At the r²SCAN on r²SCAN+rVV10 geometries level, a surface Ir atom (bonded to H and 9 Ir; 1.2 Å below the adsorbate-free surface's top heavy atom) beside adsorbed atomic H on Ir(111)-(2×2) with 0.25 ML of O in fcc sites (areal coverage of 0.98 per square nanometer) shows a Bader charge of Ir (ground state) of -0.02 e and a Bader charge of Ir (with the core hole, counting its charge) of -0.21 e.